r2SCAN+rVV10 gives the polar Pca2₁ phase of HfO2 with 3.12 cat.% Ba and compensating vacancies on 1.56% of O sites (clamped to the polar phase's (001) plane at -1% biaxial strain, in its own lowest orientation, one quasi-random Hf31BaO63 cell) a volume per cation site of 32.97 Å³ and a mean in-plane stress (positive if tensile) of -4.7 GPa.
r2SCAN+rVV10 gives wz-AlN:Zn,Hf with 8.33% Zn and 8.33% Hf as percentages of all cation sites ((0001) film at +2% biaxial strain, one quasi-random Al40Zn4Hf4N48 cell) a volume per cation site of 22.20 Å³, a c/a ratio of 1.529, a mean internal parameter u of 0.3923 and a mean in-plane stress (positive if tensile) of 7.8 GPa.
r2SCAN+rVV10 predicts that polar orthorhombic (Pca21) HfO2 with Ba on 9.38% of the cation sites and compensating vacancies on 4.69% of the O sites (stress-free, one quasi-random Hf29Ba3O61 cell, lowest unconstrained path found for polarization reversal in 32 formula units) (remark: a more distorted form of the stress-free polar phase is lower) has a volume per cation site (at the transition state) of 34.30 Å³ and a theoretical band gap (at the transition state) of 3.70 eV.
r2SCAN+rVV10 gives antipolar o-HfO2 (Pbca) (clamped to the polar phase's (001) plane at +1% biaxial strain, in its own lowest orientation) a volume per cation site of 33.18 Å³ and a mean in-plane stress (positive if tensile) of 3.8 GPa.